DFT results

MgCd5HfO8 (space group Immm) / r²SCAN (remark: doubtful) / static k value 17
Cd2SiO4 (cadmium orthosilicate) (space group I4/mmm) / r²SCAN / static k value 23
Mg5AsP7 (space group Cm) / r²SCAN (remark: doubtful) / static k value 21
MgY2SnN4 (space group I-42m) / r²SCAN / static k value 11
SnCd4Se5 (space group I-4), +3% biaxial strain in (001), no Poisson relaxation / GGA-PBEsol / static k value 13
NaAlSe2 (space group C2), -1.2% uniaxial strain along [010] / r²SCAN / static k value 4
rock-salt MgSe (space group Fm-3m), +2.4% uniaxial strain along [001] / LDA / static k value 19
GeS2 (germanium(IV) sulfide) (space group I-42d) / r²SCAN / static k value 8